compound	space group	theory	remark	GH [GPa]	modulus of elasticity (Hill average) [GPa]	elastic tensor component C11 [GPa]	elastic tensor component C12 [GPa]	elastic tensor component C13 [GPa]	elastic tensor component C33 [GPa]
Rh7Co2	P-31m	SevenNet-l3i5 (machine-learned potential)	not the ground state	96.99	252.7	378.8	154.1	114.4	399.4